Computed values

r2SCAN on r2SCAN+rVV10 geometries run on bare Ru(0001), C atom (bonded to 3 C and Ru; one of 2 alike) of intact adsorbed tricarbonyl(2,3-dimethylbutadiene)ruthenium, coverage 0.99 per nm² (remark: at best metastable, as a reacted form is lower) finished: Bader charge of C (ground state) = -0.11 e
r2SCAN on r2SCAN+rVV10 geometries run on hydroxylated monoclinic HfO2(001), with 7.6 bridging OH per nm², C atom (in C9H24HfN3; bonded to 2 H, N and C; one of 3 alike) of the adsorbed product of the step O-H* + Hf(NEtMe)4 → O-Hf(NEtMe)3* + HNEtMe, coverage 0.95 per nm² (remark: the product may have lower forms) finished: Bader charge of C (ground state) = 0.38 e, Bader charge of C (with the core hole, counting its charge) = -0.74 e, adsorbate's gain of Bader electrons with the core hole (which overstates the charge transfer) = 0.14, range of the initial-state C 1s shifts over the like atoms (highest less lowest) = 0.21 eV